Q: What does DFT (r2SCAN) give for monoclinic U₂W₃Si₄ in P2₁/c, monoclinic?
A: The elastic constant (C46) is -3.5 GPa.

Q: What does DFT (r2SCAN) give for monoclinic Rh₄Zn₅Ge in C2/m, monoclinic?
A: The elastic constant (C11) is 302 GPa, the elastic constant (C12) is 112 GPa, the elastic constant (C13) is 98.9 GPa, the elastic constant (C22) is 257 GPa, the elastic constant (C23) is 150 GPa and the elastic constant (C33) is 253 GPa.

Q: What does r2SCAN+U+rVV10 give for triclinic Mo₂NCl₇ in P-1, triclinic?
A: The elastic constant (C45) is -0.1 GPa, the elastic constant (C46) is 0.6 GPa and the elastic constant (C56) is 0.0 GPa.

Task: estimate the DFT (r2SCAN) result for SrAuIn2 in Cmcm.
Answer: elastic constant (C44) 26.6 GPa, elastic constant (C55) 48.9 GPa and elastic constant (C66) 22.9 GPa